Simulation summary

WOCl₄ (I4) ((001) in-plane biaxial strain of +0.5%) was studied in r2SCAN+rVV10, where its calculated bandgap equals 2.1 eV.